Computed values

[DFT (PBEsol)] hexagonal Y2O3 [P-3m1], (0001) in-plane biaxial strain of +1%: harmonic average of the effective mass of holes over crystal directions = 0.883 m₀
[DFT (r2SCAN)] vacancy-ordered double perovskite SnRb2Br6, (001) in-plane biaxial strain of -2.25% (remark: doubtful): harmonic average of the effective mass of holes over crystal directions = 1.062 m₀
[BLYP] InGaScAlO6 [Cm], +1.2% biaxial strain in the (001) plane: harmonic average of the effective mass of holes over crystal directions = 2.886 m₀, energy difference ΔE with respect to the unstrained lattice = 3.086 meV/atom, average in-plane stress (tensile positive) = 3.183 GPa
[DFT (LDA)] SnZrSr2O6 [P4/m], (110) in-plane biaxial strain of +1%: harmonic average of the effective mass of holes over crystal directions = 1.132 m₀